First-principles data

* Σ15 (5-12)[11-2] symmetric tilt grain boundary in diamond-cubic Si: DFT (r2SCAN) (remark: from thin grains and few k-points, so it can be tenths of an eV off; may depend on the cell's size) energy of the highest occupied state relative to the bulk valence-band top -0.09 eV, lowest unoccupied level with respect to the bulk conduction band bottom 0.17 eV
* Σ19 (532)[-111] symmetric tilt grain boundary in rock-salt MgO: DFT-PBEsol (remark: from thin grains and few k-points, so it can be tenths of an eV off) energy of the highest occupied state relative to the bulk valence-band top 0.34 eV, lowest unoccupied level with respect to the bulk conduction band bottom -1.17 eV